Simulation summary

When the strontium manganese iridium oxide SrMnIrO6 (space group P312) (calculated at 600 K) is calculated with r2SCAN+U, the κL is 3.4 W/(m K), the isotopically pure lattice thermal conductivity is 3.4 W/(m K), the κ_lat (grain size 100 nm) is 2.8 W/(m K), the lattice thermal diffusivity αL is 1.2 mm²/s, the constant-volume heat capacity is 2.86 MJ/(m³ K) and the heat-capacity-weighted anharmonic linewidth-to-frequency ratio in percent is 2.4.